{"compound": "BAlN₂", "space_group": "P4̄m2", "system": "-0.5% biaxial strain in the (001) plane", "method": "DFT (r2SCAN)", "CBM effective mass [mₑ]": 0.42}